{"compound": "hexagonal La2O3", "space_group": "P-3m1", "system": "interstitial Pd, in the lowest form on its migration path", "method": "DFT (PBEsol)", "remark": "a rival form or path lies close; not checked against measurements", "lowest eigenvalue of the elastic dipole tensor in charge state +2, with the Fermi level at the VBM (positive for lattice expansion) [eV]": 7.7, "intermediate principal value of the force dipole tensor (elastic dipole, positive for dilation of the crystal) in the +2 charge state, E_F at the valence band top [eV]": 12.6, "highest principal component of the elastic dipole tensor, P_max (charge state +2, Fermi level at the valence band maximum, positive for expansion of the host) [eV]": 18.0}
{"compound": "reaction Al(N(CH₃)₂)3F* → Al(N(CH₃)₂)2F* + N(CH₃)₂* on Al-terminated D023-ZrAl₃(110)", "method": "harmonic transition-state theory on r2SCAN+rVV10//rev-vdW-DF2", "remark": "the same calculation in rev-vdW-DF2 missed its lab check on barriers", "log10(k_f/s⁻¹) at 200 °C": 9.3, "log10(k_f/s⁻¹) at 300 °C": 10.0, "log10(k_f/s⁻¹) at 400 °C": 10.4, "log10 of the reverse rate constant in s⁻¹ at 300 °C, per site at unit coverages": -2.6}
{"compound": "bare Ge(100), with buckled dimers (p(2×2))", "system": "one impact of a neutral 50 eV Ar atom, incident along the normal, on a line that passes 0.78 Å from Ge 3.0 Å below the top and 1.28 Å from Ge 4.4 Å below the top, slab at 0 K, depths below the host's highest atom, negative above it", "method": "r2SCAN molecular dynamics", "remark": "one trajectory, not a mean", "increase in potential energy at t = 650.1 fs [eV]": 21.28, "increase in potential energy at t = 692.1 fs [eV]": 19.49}
{"compound": "the aqueous oxidation of the Si-Si bond of SiH(SiH3)2-SiH3 (a cluster model of silicon) by HO2⁻", "system": "1 further explicit water, etchant at 1 mol/L, multistep oxidation", "method": "DLPNO-CCSD(T)/CBS//B3LYP-D4 plus ωB97M-V/SMD solvation", "remark": "this method missed its lab check; the change with temperature is unreliable; with so few waters the barrier may be far off", "log₁₀(k_TST/s⁻¹) per bond (80 °C, [etchant] = 1 M)": 6.7}
{"compound": "hydroxylated α-cristobalite SiO₂(101) (single silanols, 4.9 OH/nm²)", "system": "band of the wag of CH2 bonded to C and Zn (mixed with the rock of CH3 bonded to C; one mode per cell) at the reacting site after the step Hf-O-H* + ZnEt2 → Hf-O-ZnEt* + C2H6 (earlier: HfCl4 binds at O-H and loses Cl as HCl, then H2O replaces the grafted group's Cl with OH, releasing HCl (three times)), cell area 1.6 nm²", "method": "rev-vdW-DF2", "remark": "not checked against measurements; the product may have lower forms", "per-cell infrared absorption intensity for light polarized normal to the surface [km/mol]": 0.7}
{"compound": "zinc oxide", "system": "silver replacing zinc complexed with sulfur replacing oxygen, charge 0, nearly C3v symmetry, local vibrational mode: the 2nd highest of 3, in a phonon gap", "method": "DFT (r2SCAN)", "remark": "its lab check passed, but had no case like this", "harmonic frequency [cm^-1]": 342, "harmonic frequency with ³⁴S substituted for the defect's ³²S [cm^-1]": 335}
{"compound": "PH3 adsorbed on bare RuO2(110)", "system": "coverage 0.85 per nm², intact", "method": "r2SCAN+rVV10", "remark": "the slab's magnetism is unchecked; the slab's magnetism is probably much exaggerated; at best metastable, as a reacted form is lower in r2SCAN+rVV10", "deformation energy of the surface [eV]": 0.20, "E_def(adsorbate) [eV]": 0.12, "interaction energy between the distorted adsorbate and distorted surface [eV]": -1.95, "E_ads,nl (nonlocal dispersion part of the adsorption energy) [eV]": -0.24, "change in zero-point energy upon adsorption [eV]": 0.10, "highest harmonic wavenumber of the adsorbate [cm^-1]": 2466}
{"compound": "amorphous Ga-Zn oxide (Ga:Zn = 5:1)", "system": "Ga atom (neighbours O at 1.81, 1.82, 1.84 and 1.92 Å; nearest metal Ga at 2.95 Å; 2.69 Å from the defect) at an O vacancy with two H 3.8 and 4.0 Å away (charge +1; as unbonded H and H on metal; the missing O was bonded to 3 Ga; the metals nearest to the vacant site are Ga at 1.7 Å, Ga at 2.1 Å, Ga at 2.5 Å, Ga at 3.0 Å and Ga at 3.4 Å)", "method": "HSE06 on r2SCAN geometries", "remark": "a learned potential made the glass; this form is never the stable one in HSE06", "l = 0 component of the spin population in the atom's PAW augmentation sphere [electrons]": -0.002, "p-projected spin density integrated over the atomic PAW sphere [electrons]": -0.003, "d-projected spin population within the atomic PAW sphere [electrons]": -0.001}
{"compound": "the reaction CH3C(O)2CHC(C)O* → CH3C(O)O* + CHC(C)O* on Ir(100)", "method": "rev-vdW-DF2", "remark": "not checked against measurements", "ΔE of reaction with adsorbates at infinite separation [eV]": -0.70}
{"compound": "amorphous In-Ga-Zn oxide (In:Ga:Zn = 4:1:1)", "system": "O atom (bonded to 1 In, 1 Ga and 1 Zn at 1.80 to 2.15 Å), defect-free, quenched sample 6", "method": "r2SCAN with semicore states", "remark": "such values missed their lab check; a learned potential made the glass", "C_Q (e²qQ/h) of ¹⁷O [MHz]": 5.77}
{"compound": "cubic diamond (carbon)", "system": "substitutional magnesium complexed with substitutional magnesium, charge-state-specific ground-state geometry", "method": "hybrid DFT (HSE06)", "lowest eigenvalue of the elastic dipole tensor in charge state -2, with the Fermi level at the VBM (positive for lattice expansion) [eV]": 23.7, "intermediate principal value of the force dipole tensor (elastic dipole, positive for dilation of the crystal) in the -2 charge state, E_F at the valence band top [eV]": 66.3, "highest principal component of the elastic dipole tensor, P_max (charge state -2, Fermi level at the valence band maximum, positive for expansion of the host) [eV]": 66.3}
{"compound": "the reactant complex of the gas-phase oxidative addition CoCl2 + CH3CH2I → Co(C2H5)Cl2I", "system": "quartet", "method": "r2SCAN-D4//ωB97X-D3(BJ)", "remark": "not checked against measurements", "relative enthalpy at 298 K (vs. separated reactants) [kJ/mol]": -68.6}